- InAl4N5 [#44]: r2SCAN meta-GGA direction-averaged hole mass mh (harmonic mean) 1.110 mₑ
- CuScSi2O6 [#155]: optB86b-vdW (remark: doubtful) direction-averaged hole mass mh (harmonic mean) 3.739 mₑ